DFT results

r²SCAN+rVV10 gives a cubic VTc(100)/cubic Ca3SnO(100) junction (remark: this method failed a lab check: work of separation) a work of separation of 1.36 J/m².

r²SCAN+rVV10 predicts that I4/mmm Na2HgO2(001) on Fd-3m Si(111), fit 3 has a work of separation of 2.18 J/m², a shortest distance across of 1.60 Å and an interface dipole of -1.23 eV.